Simulation summary

Within r2SCAN molecular dynamics, the recoil ejection of HfCl4 from the surface of amorphous HfO2 with 6.7 OH per nm², then modified (OH replaced by Cl: 6.7 per nm²) (kick along the outward normal to the group HfCl4 as a whole with ligands that it shared with its neighbours, which has 2 Hf-O and 4 Cl-Hf bonds to the surface and whose Hf lies 2.37 Å below the highest atom, 1.19 nm² cell at 0 K, one trajectory after a recoil of 11.8 eV) (remark: a learned potential made the glass) is found to have a normal component of the HfCl₄ kinetic energy after 305.03 fs of 0.61 eV.